Calculated properties

formula & symmetry & system & theory & remark & result \\
\hline
Pd3 Pt1 & I4/mmm & - & HSEsol & - & electronic density of states near the Fermi level (within about 0.4 eV) 1.260 states/eV per atom \\
Ir3 Zn1 & Imm2 & (1 0 0) surface, 5.4 Å thick layer & LDA & - & electronic density of states near the Fermi level (within about 0.2 eV) 1.165 states/eV per atom \\
Al1 Au1 Ca1 & Pnma & neutral point defect Ca_Au, supercell of 24 atoms & rev-vdW-DF2 & - & electronic density of states near the Fermi level (within about 0.4 eV) 0.489 states/eV per atom \\
In1 S1 Se1 Zr1 & R3m & (11-20) surface, 3.6 Å thick layer & r2SCAN & - & E_vac − EF 4.32 eV \\
L12 NbRu3 & - & (3 1 1) surface, 4.6 Å thick layer & HSE06 & doubtful: it includes the strain energy of another functional's geometry & surface energy per unit area 2.93 J m⁻² \\
La3Ni2Si3 & Cmcm & (110) surface, 7.6 Å film & r2SCAN & - & surface energy per unit area 1.29 J m⁻² \\
Cd1 Mg2 O4 Zn1 & Pm & point defect Ag_Cd (site 1 of 2), substituted fraction x = 1/4 & PBEsol & - & total magnetic moment per cell 1 μB; maximum site-projected spin moment 0.314 μB \\
Ge3 Si4 Sn5 & P1 & neutral point defect V_Si (next to 2 Si and 2 Sn), 24-atom cell, μi = μi(pure element) & TM & doubtful: it includes the strain energy of another functional's geometry & formation enthalpy 1.30 eV \\
Ca3 La5 Se8 & R-3m & neutral point defect V_La (site 3 of 3), supercell of 32 atoms & HSE06 & - & electronic density of states near the Fermi level (within about 0.4 eV) 0.292 states/eV per atom \\
Al2 Ge1 Te1 & I-42d & (1 1 0) surface, 14.8 Å thick layer & MS-PBEl & - & ionization potential (IP) 4.88 eV \\
Al1 Nb1 Ta1 W5 & Pm & - & r2SCAN & - & average distance d_avg from Ta to the 14 nearest atoms 2.952 Å; average distance d_avg from Nb to the 14 nearest atoms 2.950 Å \\
N3 W1 Y1 & Cmcm & - & HSE06 & - & volume per atom 13.5 Å^3/atom \\